Relaxed structures from a DFT study of the reaction H* + H* → H2(g) (recombinative desorption) at two top atoms that face each other across a trough (In-H and Sb-H) on otherwise clean InSb(110)

They can include metastable forms and reference structures, such as a clean host or a free molecule. Learned potentials proposed many of the starting structures, and made any amorphous part.

A slab (H14In30Sb30), relaxed in r2SCAN+rVV10 with the first 24 atoms held:
74
Lattice="13.8336 0 0 0 13.0424 0 0 0 25" pbc="T T F"
H 0 1.01 6
H 4.611 1.01 6
H 9.222 1.01 6
H 2.306 3.898 6.024
H 6.917 3.898 6.024
H 11.528 3.898 6.024
H 0 7.532 6
H 4.611 7.532 6
H 9.222 7.532 6
H 2.306 10.419 6.024
H 6.917 10.419 6.024
H 11.528 10.419 6.024
In 0 0 7.429
In 4.611 0 7.429
In 9.222 0 7.429
Sb 2.306 4.891 7.429
Sb 6.917 4.891 7.429
Sb 11.528 4.891 7.429
In 0 6.521 7.429
In 4.611 6.521 7.429
In 9.222 6.521 7.429
Sb 2.306 11.412 7.429
Sb 6.917 11.412 7.429
Sb 11.528 11.412 7.429
In 2.304 3.171 9.693
In 6.929 3.167 9.685
In 11.524 3.169 9.686
In 2.314 9.661 9.65
In 6.906 9.676 9.677
In 11.534 9.677 9.678
Sb 4.616 1.543 9.752
Sb 9.227 1.524 9.762
Sb 13.832 1.537 9.755
Sb 0.003 8.041 9.772
Sb 4.614 8.032 9.775
Sb 9.222 8.06 9.758
Sb 2.309 4.757 12.045
Sb 6.939 4.774 12.015
Sb 11.512 4.775 12.024
In 9.223 6.435 12.046
Sb 2.311 11.287 11.968
Sb 6.922 11.265 12.031
Sb 11.522 11.268 12.036
In 4.629 12.913 12.004
In 9.219 12.919 12.037
In 13.823 12.907 12.008
In 4.622 6.393 12.065
In 13.832 6.396 12.058
Sb 0.013 1.619 14.234
Sb 4.637 1.626 14.235
In 2.373 9.559 14.212
Sb 9.194 1.559 14.306
In 11.5 3.211 14.405
In 6.926 3.301 14.45
Sb 4.635 7.921 14.409
Sb 0 8.031 14.374
Sb 9.203 8.055 14.371
In 6.852 9.664 14.394
In 11.525 9.68 14.406
In 2.336 3.285 14.495
In 9.211 12.459 16.091
In 4.919 12.616 16.064
In 13.553 12.603 16.051
In 0.046 5.859 16.177
In 9.182 5.884 16.171
Sb 2.321 11.462 16.373
In 4.611 6.29 16.763
Sb 11.523 4.52 16.919
Sb 2.359 4.534 16.991
Sb 6.869 4.544 16.958
Sb 6.966 10.995 16.952
Sb 11.476 11.021 16.953
H 2.32 10.417 17.716
H 4.612 7.45 18.068
